DFT results

formula & space group & functional & volume [Å³ per atom] \\
\hline
Sr$_{2}$ScVO$_{6}$ & C2/m & DFT-r2SCAN & 12.2 \\